[GGA-PBEsol] tetragonal ordered Ga₀.₅Al₀.₅N [P4/mmm]: bulk modulus K = 249 GPa
[GGA-PBEsol] tetragonal PtAu [P4/mmm]: phonon-limited basal-plane resistivity at 300 K = 5.333 μΩ·cm, e-ph resistivity at 300 K (I ∥ c) = 5.525 μΩ·cm, EPC constant λ = 0.255, electronic mean free path at T = 300 K = 17.28 nm; vs experiment: Au0.5Pt0.5 (alloy): resistivity = 43.5 μΩ cm (quenched single-phase solid solution, approximate maximum near 50% Au)
[GGA-PBEsol] hexagonal InN, pressurized to 5 GPa: volume strain εV = -3.334 %
[PET-MAD-S 1.6 (machine-learned potential)] AgMo [Cmme] (remark: without LO-TO splitting): highest phonon wavenumber at q = 0 (without LO–TO splitting) = 237 cm⁻¹